Computed values

Formula & Space group & Case & Theory & Electron affinity [eV] & experiment \\
\hline
ZrCoBi & F-43m & (110) surface, ending in ZrCoBi over ZrCoBi, from the bulk band edges & DFT-HSE06 & 3.01 & - \\
(010)-oriented As$_{2}$GdK$_{3}$S$_{8}$ surface & C2/c, No. 15 & a half-occupied layer of K termination above KS$_{2}$, from the bulk band edges & r2SCAN+rVV10 & 2.77 & - \\
(110)-oriented Co$_{2}$H$_{3}$Mo$_{2}$NaO$_{10}$ surface & C2/m, No. 12 & H termination above O, CoH (out of NaCoH) and O, from the bulk band edges & r2SCAN+U & 2.17 & - \\
(10$\bar{1}$)-oriented Hg$_{2}$(H$_{4}$TeO$_{6}$)(H$_{6}$TeO$_{6}$)·2H$_{2}$O surface & P$\bar{1}$, No. 2 & a half-occupied layer of H termination above H, HO, O, HO$_{2}$ (out of HO$_{3}$), Hg and Te, from the bulk band edges & DFT-HSE06 & 2.78 & - \\
Ca4BiPO & I4mm & (100) surface, ending in Ca4BiPO over Ca4BiPO, from the bulk band edges & DFT-r2SCAN & 2.27 & - \\
(0001)-oriented La$_{6}$O$_{12}$W surface & R$\bar{3}$, No. 148 & 3 O termination above 3 O and 3 La, from the bulk band edges & DFT-r2SCAN & 2.17 & - \\
(110)-oriented GaNOZn surface & Pca2$_{1}$, No. 29 & GaN termination above GaN, from the bulk band edges & DFT-r2SCAN & 4.47 & - \\
(11$\bar{2}$0)-oriented rhombohedral BaBiO$_{3}$ surface & R$\bar{3}$, No. 148 & O termination above O and O, from the bulk band edges & DFT-r2SCAN & 4.42 & - \\
MoO2(NO3)2 & P21/c & (10-1) surface, ending in half a plane of O over N, 2 O, O, Mo, O, half a plane of O and 2 O, from the bulk band edges & DFT-HSE06 & 5.08 & - \\
(101)-oriented chalcopyrite As$_{2}$MgSn surface & - & a half-occupied layer of As termination above Mg, As and Sn, from the bulk band edges & r2SCAN+rVV10 & 3.74 & - \\
(110)-oriented BaCu$_{2}$S$_{3}$SeSn surface & P1, No. 1 & SeS termination above Cu, from the bulk band edges & r2SCAN+rVV10 & 4.18 & - \\
(101)-oriented AgAlHg$_{2}$S$_{4}$ surface & I$\bar{4}$2m, No. 121 & a half-occupied layer of Ag termination above S, from the bulk band edges & DFT-r2SCAN & 5.23 & - \\
K2Te3 & Pnma & (100) surface, ending in Te over K2Te, from the bulk band edges & DFT-HSE06 & 3.93 & - \\
(111)-oriented O$_{2}$Si surface & I$\bar{4}$3m, No. 217 & a half-occupied layer of O termination above O, from the bulk band edges & DFT-HSE06 & 2.79 & O2Si (phase not stated): electron affinity 0.9 eV \\
(100)-oriented B$_{2}$Ba$_{2}$CuO$_{6}$ surface & C2/m, No. 12 & Ba termination above O, from the bulk band edges & DFT-HSE06 & 0.61 & - \\
C14H14MnN10 & P21/c & (100) surface, ending in H (out of HN) over C, N, H, C, C, H, H, C, C, H, C, C, H, H, N, N, H, H, C, C, H, C, C, H, H, C, C, H, N, C, N, N, HN and Mn, from the bulk band edges & r2SCAN+rVV10 & 3.72 & - \\